Simulation summary

Compound	Space group	Functional	Average vacancy-set energy [eV]
AlFe3Zr2	P63/mmc, hexagonal	DFT (r2SCAN)	2.82
Zn3Mg4Li2	P-3m1, trigonal	DFT (r2SCAN)	0.08
Sn2Pt	Pnnm, orthorhombic	DFT (r2SCAN)	1.66
Rh4CaGe6	I-42m, tetragonal	DFT (r2SCAN)	1.43
Sc6FeSb2	P-62m	DFT (r2SCAN)	1.62
G-phase Ni16Mg6Si7	-	DFT (r2SCAN)	1.40
AlSc3Si2	Immm, orthorhombic	DFT (r2SCAN)	1.73
Ga5Pd	I4/mcm, tetragonal	DFT (r2SCAN)	0.45
AlGaFe	Pmmm, orthorhombic	DFT (r2SCAN)	1.76
NiSi2	Fm-3m	DFT (r2SCAN)	0.70
Ga2Pt3Ba	P6/mmm, hexagonal	DFT (LDA)	1.19
Gd2Os	I4/mmm	DFT (r2SCAN)	1.97
Tl3Sr5	I4/mcm, tetragonal	DFT (r2SCAN)	0.81
CuRhLa	Imma, orthorhombic	DFT (r2SCAN)	0.75
RuMn2Ge	F-43m, cubic	DFT (r2SCAN)	-0.26
LaOs4Ge6	I-42m	DFT (r2SCAN)	1.87
Al2Mn3Ge	Cmmm, orthorhombic	DFT (r2SCAN)	0.88
GaFe5	Cmmm, orthorhombic	DFT (r2SCAN)	0.98
L21 SnFeCo2	-	DFT (r2SCAN)	0.67
Ni2ZrSi3	I4/mmm, tetragonal	DFT (r2SCAN)	1.96
Cu3Sr2	Cmcm, orthorhombic	DFT (r2SCAN)	0.94
orthorhombic NiGe	Pnma	DFT (r2SCAN)	1.25
6H-AlCaSi	P63/mmc, hexagonal	DFT (r2SCAN)	1.19
Al4CoFe2	I4/mmm, tetragonal	DFT (r2SCAN)	0.77
Sn3CoFe2	Cmmm, orthorhombic	DFT (r2SCAN)	0.66
Ag2CdIn	Pmm2	DFT (r2SCAN)	0.29
ordered AgCd0.75Zn0.25	P4/mmm, tetragonal	DFT (r2SCAN)	0.41
Ti3Al	P63/mmc	DFT (PBEsol)	2.49
AuNb6Sb	Pm-3, cubic	DFT (r2SCAN)	1.84
L21 MnCo2Ge	-	DFT (r2SCAN)	1.24
Zn2V	I4/mmm, tetragonal	DFT (r2SCAN)	1.51
PrZnGe	P63/mmc	DFT (r2SCAN)	1.91